Computed values

rev-vdW-DF2 predicts that the sublimation 1/2 Ga2(C5H9O2)2(C4H9)4(s) → GaC13H27O2(g) (C5H9O2 has SMILES [O-]CC1CCCO1, C4H9 has SMILES [CH2-]C(C)C) (molecular crystal, space group P-1, 1 formula unit per primitive cell, hypothetical packing copied from the Al analogue) (remark: this method missed its lab check on differences between like compounds) has a zero-point energy change on sublimation of -3.3 kJ/mol.

r2SCAN meta-GGA predicts that a Ga atom (neighbours O at 1.81, 1.83, 1.83 and 1.85 Å; nearest metal Ga at 2.99 Å; 2.44 Å from the defect) at interstitial H (charge +1; as a hydroxyl; nearest metals Ga at 2.4 Å, In at 2.6 Å, In at 2.7 Å, In at 3.0 Å and Ga at 3.1 Å) in amorphous In-Ga oxide (In:Ga = 1:2) (remark: not checked against measurements; a learned potential made the glass; without the cell's charged background, about 0.2 eV higher per unit of positive charge; with the core hole its sign may differ) has an initial-state contribution to the Ga 1s binding energy shift from the average over Ga atoms in the defect-free film of 0.56 eV and a Ga 1s binding energy shift in the initial-state approximation, relative to the same atom without the defect of 0.43 eV.